Calculated properties

Compound & Symmetry & Method & Density of states within about 0.4 eV of the Fermi energy [states/eV per atom] \\
\hline
RuNbZrN$_{3}$ & P6$_{3}$22, hexagonal & r²SCAN & 0.527 \\